Computed values

1. Y2ScNiCu2Al3 (#38): DFT (r2SCAN) reflectance at 450 nm 51 %, reflectance at 550 nm 53 %, reflectance at 633 nm 54 %, reflectance at 650 nm 53 %
2. Na2FeF5 (#15): r2SCAN+U formation enthalpy -2.85 eV/atom
3. MnAgZn2 (#225): DFT (r2SCAN) net magnetization 0.77 T, spin polarization at the Fermi level -25 %
4. Hf2Co12Si7 (P-6): DFT (r2SCAN) Fermi-level DOS including spin-orbit effects 0.55 per eV per atom, cohesive energy with SOC 5.24 eV/atom
5. Sc5Pd4Pt (#123): DFT (r2SCAN) real permittivity ε′ at 633 nm -5.3, absorptive part ε_2 of the complex permittivity for 633 nm light 5.4
6. Sc3Ni4Sn4 (#71): DFT (r2SCAN) unscreened Drude plasma frequency ħω_p 3.28 eV, smallest eigenvalue of the unscreened plasma frequency tensor 1.69 eV, position of the lowest plasmon resonance 15.51 eV, fraction of incident sunlight absorbed by an opaque specimen 46 %, T_lum (film thickness 10 nm) 30 %, hyperbolic bandwidth 0.00 eV
7. HfNb2Ru5B2 (Cmmm): DFT (r2SCAN) B 2p orbital occupancy per atom 2.4, B 2p-band center vs. E_F (occupied states) -4.46 eV
8. TiAgZn4 (#123): DFT (r2SCAN) wavelength of the reflectance dip 580 nm, minimum reflectance of the dip 54 %